Simulation summary

According to r2SCAN, NbMo (C2/m) has an avg. NN distance at the Nb site (14 neighbors) of 2.977 Å.